Calculated properties

We ran RPBE ΔSCF on r2SCAN+rVV10 geometries on a surface Mo atom (bonded to H and 10 Mo, and to Si of the adsorbate; level with the adsorbate-free surface's top heavy atom; one of 3 alike) beside reacted SiH3(NMe2) (split into C2H6NSi (on Mo) and 3 × H (on Mo)) on clean Mo(110) (θ = 0.89 nm⁻²) (remark: its lab check passed, but had no case like this; other products may be lower) and found that its Mo 3d5/2 core-level binding energy relative to E_F (calibrated against one experimental peak) is 227.65 eV and its Mo 3d5/2 binding energy shift relative to the substrate peak is -0.25 eV.